1. HfTi$_2$NbC$_4$ (P2/m): r2SCAN permittivity at 633 nm (ε1) 12, permittivity at 633 nm (ε2) 13
2. Hf$_2$AuGa$_2$ (P4/mbm): r2SCAN permittivity at 633 nm (ε1) 9.3, permittivity at 633 nm (ε2) 21
3. LaPtSiN (P4/nmm): r2SCAN permittivity at 633 nm (ε1) 5.6, permittivity at 633 nm (ε2) 7.7
4. La2Rh2Sn (P4/mbm): r2SCAN permittivity at 633 nm (ε1) -3.0, permittivity at 633 nm (ε2) 17
5. Ca$_2$Ni$_3$AlSi$_4$ (P$\bar{4}$m2): r2SCAN permittivity at 633 nm (ε1) -3.1, permittivity at 633 nm (ε2) 10
6. ordered YNi$_2$Ge$_{0.5}$Si$_{1.5}$ (P$\bar{4}$m2): r2SCAN permittivity at 633 nm (ε1) -2.7, permittivity at 633 nm (ε2) 13
7. LiPdIn$_2$ (Fm$\bar{3}$m): r2SCAN permittivity at 633 nm (ε1) 1.3, permittivity at 633 nm (ε2) 21
8. CaPdSn (Pnma): r2SCAN permittivity at 633 nm (ε1) -1.9, permittivity at 633 nm (ε2) 11
9. LaRhCuGa$_2$ (P4/nmm): r2SCAN permittivity at 633 nm (ε1) -7.8, permittivity at 633 nm (ε2) 15
10. Sc3Os2Al (P4/mmm): r2SCAN permittivity at 633 nm (ε1) 9.9, permittivity at 633 nm (ε2) 17
11. LaRhS (P$\bar{6}$m2): r2SCAN permittivity at 633 nm (ε1) 8.6, permittivity at 633 nm (ε2) 14
12. Zr$_6$AlC$_4$ (Cmcm): r2SCAN permittivity at 633 nm (ε1) 7.0, permittivity at 633 nm (ε2) 14
13. ordered Ta$_{2.5}$Nb$_{2.5}$Ir (C2/m): r2SCAN permittivity at 633 nm (ε1) -8.5, permittivity at 633 nm (ε2) 28
14. La$_2$RhPd$_3$Sb$_4$ (P$\bar{4}$m2): r2SCAN permittivity at 633 nm (ε1) 0.77, permittivity at 633 nm (ε2) 17
15. Sc$_3$NiPt$_2$Sn$_3$ (P$\bar{6}$2m): r2SCAN permittivity at 633 nm (ε1) 6.8, permittivity at 633 nm (ε2) 22
16. MoCrIr6 (P-6m2): r2SCAN permittivity at 633 nm (ε1) 14, permittivity at 633 nm (ε2) 38